First-principles data

[DFT-r2SCAN] SnRu5Zr2Si2 (space group P4/mbm): interband ε2 (0.5 eV) = 23, interband ε2 (0.75 eV) = 13, interband ε2 (1 eV) = 11, interband ε2 (1.25 eV) = 14, interband ε2 (1.5 eV) = 20, interband ε2 (2 eV) = 22
[DFT-r2SCAN] HfFe2P2 (space group I4/mmm): interband ε2 (0.5 eV) = 25, interband ε2 (0.75 eV) = 40, interband ε2 (1 eV) = 36, interband ε2 (1.25 eV) = 27, interband ε2 (1.5 eV) = 18, interband ε2 (2 eV) = 14
[DFT-r2SCAN] Ru2AlSn (space group P4/mmm): interband ε2 (0.5 eV) = 12, interband ε2 (0.75 eV) = 4.1, interband ε2 (1 eV) = 2.3, interband ε2 (1.25 eV) = 2.1, interband ε2 (1.5 eV) = 3.6, interband ε2 (2 eV) = 11
[DFT-r2SCAN] PdScSi2 (space group Cmcm): interband ε2 (3 eV) = 15, interband ε2 (5 eV) = 8.0
[r²SCAN+rVV10] Bi3Ca (space group P-1): interband ε2 (3 eV) = 14, interband ε2 (5 eV) = 6.1
[DFT-r2SCAN] Al7Hf3 (space group C2/m): interband ε2 (3 eV) = 17, interband ε2 (5 eV) = 12
[DFT-r2SCAN] Ga2Au2AgCa (space group P-3m1): interband ε2 (0.5 eV) = 41, interband ε2 (0.75 eV) = 17, interband ε2 (1 eV) = 18, interband ε2 (1.25 eV) = 29, interband ε2 (1.5 eV) = 20, interband ε2 (2 eV) = 15
[DFT-r2SCAN] Zn6YSr5 (space group Cmmm): interband ε2 (0.5 eV) = 87, interband ε2 (0.75 eV) = 47, interband ε2 (1 eV) = 24, interband ε2 (1.25 eV) = 15, interband ε2 (1.5 eV) = 10, interband ε2 (2 eV) = 12
[DFT-r2SCAN] Zn3Ag4La2 (space group Fmmm): interband ε2 (3 eV) = 7.2, interband ε2 (5 eV) = 7.8
[DFT-r2SCAN] GaNi2La4Ge4 (space group C2/m): interband ε2 (0.5 eV) = 45, interband ε2 (0.75 eV) = 43, interband ε2 (1 eV) = 35, interband ε2 (1.25 eV) = 27, interband ε2 (1.5 eV) = 26, interband ε2 (2 eV) = 19
[DFT-r2SCAN] CuAuAl (space group I4mm): interband ε2 (3 eV) = 14, interband ε2 (5 eV) = 5.1
[DFT-r2SCAN] Ti3TlN (space group Pm-3m): interband ε2 (3 eV) = 16, interband ε2 (5 eV) = 10
[DFT-r2SCAN] La4IrSn2 (space group C2/m): interband ε2 (3 eV) = 13, interband ε2 (5 eV) = 10
[DFT-r2SCAN] Ag3CuCa4 (space group Pmm2): interband ε2 (3 eV) = 3.3, interband ε2 (5 eV) = 2.5
[DFT-r2SCAN] GaTi6Ge (space group P-6m2): interband ε2 (3 eV) = 13, interband ε2 (5 eV) = 8.2
[r²SCAN+rVV10] La2PdSb2 (space group P63mc): interband ε2 (0.5 eV) = 0.06, interband ε2 (0.75 eV) = 1.0, interband ε2 (1 eV) = 7.9, interband ε2 (1.25 eV) = 24, interband ε2 (1.5 eV) = 21, interband ε2 (2 eV) = 12
[DFT-r2SCAN] Ag5Mg2 (space group C2/c): interband ε2 (3 eV) = 3.0, interband ε2 (5 eV) = 3.4
[r²SCAN+rVV10] La6SbP3S2 (space group C2/m): interband ε2 (3 eV) = 6.3, interband ε2 (5 eV) = 7.6
[DFT-r2SCAN] Sn2AuS (space group R-3m): interband ε2 (3 eV) = 13, interband ε2 (5 eV) = 4.9
[DFT-r2SCAN] Sr3CuAg (space group C2/m): interband ε2 (3 eV) = 3.0, interband ε2 (5 eV) = 2.0
[DFT-r2SCAN] Ag15InGa4 (space group P4/mmm): interband ε2 (3 eV) = 5.2, interband ε2 (5 eV) = 3.8
[DFT-r2SCAN] Hf4GaAsN2 (space group P-6m2): interband ε2 (0.5 eV) = 55, interband ε2 (0.75 eV) = 40, interband ε2 (1 eV) = 36, interband ε2 (1.25 eV) = 29, interband ε2 (1.5 eV) = 25, interband ε2 (2 eV) = 19
[DFT-r2SCAN] BiAl2Au5 (space group Immm): interband ε2 (0.5 eV) = 76, interband ε2 (0.75 eV) = 54, interband ε2 (1 eV) = 42, interband ε2 (1.25 eV) = 37, interband ε2 (1.5 eV) = 32, interband ε2 (2 eV) = 21
[DFT-r2SCAN] NiLa2Ge3 (space group P6/mmm): interband ε2 (0.5 eV) = 25, interband ε2 (0.75 eV) = 14, interband ε2 (1 eV) = 18, interband ε2 (1.25 eV) = 21, interband ε2 (1.5 eV) = 31, interband ε2 (2 eV) = 20